PET-MAD-S 1.6 (machine-learned potential) run on triclinic Ag₂Mo₂O₇, +1% biaxial strain in the (100) plane finished: energy relative to the unstrained cell = 0.559 meV/atom, mean in-plane stress, positive in tension = 0.685 GPa
r2SCAN+D3(BJ) run on W₂VS₃Se₃ (Cm), +3% biaxial strain in the (100) plane, other dimensions held finished: mean distance to the nearest neighbour = 2.432 Å, shortest distance from W to its first shell of neighbours = 2.378 Å, longest distance from W to its first shell of neighbours = 2.543 Å
DFT-PBEsol run on CaFeSb₂ (P4/nmm) finished: density of states within about 0.2 eV of the Fermi level = 0.719 states/eV per atom, largest spin moment on one atom = 1.682 μB, magnetocrystalline anisotropy per volume (positive for an easy axis) = -0.510 MJ/m³, orbital moment of the most magnetic element = 0.096 μB
DFT-r2SCAN run on Ru2CoAl2 (I4/mmm) finished: magnetic moment = 0.6 μB per atom
DFT-r2SCAN run on BaSrZr₂As₄O₁₆ (C2/m) (remark: doubtful) finished: electron effective mass = 0.98 electron masses
DFT (LDA) run on MgLuCu₂ (Fm3̄m) finished: formation energy = -0.2 eV per atom
DFT-PBEsol run on Ba4MgZn3Ge4 (Imm2) finished: density of states within about 0.4 eV of the Fermi level = 0.384 states/eV per atom, shear modulus (Hill average) = 28.24 GPa, Young's modulus (Hill average) = 69.34 GPa, Poisson's ratio (Hill average) = 0.228, longitudinal speed of sound in a polycrystal = 3.872 km/s, transverse speed of sound in a polycrystal = 2.299 km/s
DFT-r2SCAN run on Cd₃Hg₂Se₃TeS (Cm) (remark: doubtful: the gap is so narrow that the bands may be inverted) finished: hole mass (harmonic mean over directions) = 0.089 m_e
PET-OMAD-S (machine-learned potential) run on HfCuIr2Co2Al2 (P-4m2), -3% biaxial strain in the (001) plane finished: volume = 13 Å³ per atom
HSE06+D3(BJ) run on C10H4Br4N2 (Cc), at 4 GPa finished: lowest optical phonon at the zone centre (negative if imaginary) = 47.51 cm⁻¹
MACE-MPA-0 (machine-learned potential) run on Ti₅WV₄ (P4/mmm), at 4 GPa finished: elastic constant C44 = 16.92 GPa, Poisson's ratio (Hill average) = 0.427, longitudinal speed of sound in a polycrystal = 4.726 km/s, transverse speed of sound in a polycrystal = 1.686 km/s, elastic Debye temperature = 234.5 K
PET-OMat-S (machine-learned potential) run on Ge₄Sn₂Te₃Se₃ (C2/m) finished: volume = 27 Å³ per atom